Simulation summary

We ran DFT-r2SCAN on SrVF6 (R-3m) (-1% biaxial strain in the (11-20) plane) (remark: doubtful: the cells may differ in a second way, such as a distortion that only some of them made, so their differences needn't come from the stated change) and found that its calculated VBM–CBM gap is 0.74 eV.
We ran DFT (LDA) on BCo₃Ti (Pm3̄m, cubic) and found that its calculated VBM–CBM gap is 0.00 eV.
When SrPdF6 (Fm-3m) (+3% biaxial strain in the (001) plane, other dimensions held) is calculated with HSEsol, the calculated VBM–CBM gap is 4.54 eV.
When BeAg2SnS4 (I-42m) is calculated with DFT-r2SCAN, the calculated VBM–CBM gap is 0.79 eV.